Formula & Symmetry & Theory & Result & expt. \\
\hline
vanadium molybdenum oxide V2MoO8 & Pmmn & r2SCAN+rVV10 & calculated density 3.81 g cm⁻³; energy above the convex hull of competing phases 30 meV/atom; atomization energy per atom 5.84 eV atom⁻¹ & - \\
ytterbium platinum nitride Yb3PtN & Pm-3m & r2SCAN+rVV10 & calculated density 12.26 g cm⁻³; energy above the convex hull of competing phases 129 meV/atom; atomization energy per atom 4.66 eV atom⁻¹; Fermi-level density of states 1.90 per eV per atom & - \\
MnPtBi & F-43m & PBE & calculated density 11.57 g cm⁻³; energy above the convex hull of competing phases 181 meV/atom; atomization energy per atom 4.12 eV atom⁻¹; Fermi-level density of states 0.33 per eV per atom & - \\
CrB-type NbB & Cmcm & PBE & calculated density 7.51 g cm⁻³; energy above the convex hull of competing phases -45 meV/atom; atomization energy per atom 7.42 eV atom⁻¹; Fermi-level density of states 0.25 per eV per atom & density = 7.6 g/cm³ (orthorhombic, calculated from the unit cell) \\
barium thorium gold silicide BaTh2Au2Si4 & P-6m2 & PBE & calculated density 8.75 g cm⁻³; energy above the convex hull of competing phases 7 meV/atom; atomization energy per atom 5.03 eV atom⁻¹; Fermi-level density of states 0.29 per eV per atom & - \\
TaYON2 & Ama2 & r²SCAN & calculated density 8.62 g cm⁻³; energy above the convex hull of competing phases 67 meV/atom; atomization energy per atom 7.08 eV atom⁻¹ & - \\
GaOCl & Pmmn & r2SCAN+rVV10 & calculated density 4.23 g cm⁻³; energy above the convex hull of competing phases 4 meV/atom; atomization energy per atom 4.19 eV atom⁻¹ & - \\
α-AlLi5O4 & - & r²SCAN & calculated density 2.28 g cm⁻³; energy above the convex hull of competing phases -19 meV/atom; atomization energy per atom 4.67 eV atom⁻¹ & AlLi5O4 (phase not stated): density = 2.22 g/cm³ \\